1. α-cristobalite SiO2(101) with 4.9 single silanols per nm², Co atom (in a molecule with no bond to the surface; bonded to 5 C and Co; one of 2 alike) of intact adsorbed dicobalt hexacarbonyl tert-butylacetylene, coverage 0.61 per nm²: r2SCAN+rVV10 shortest bond length Co-C 1.74 Å, longest bond length Co-C 1.97 Å, bond length Co-Co 2.45 Å, height above the adsorbate-free surface's top heavy atom 2.6 Å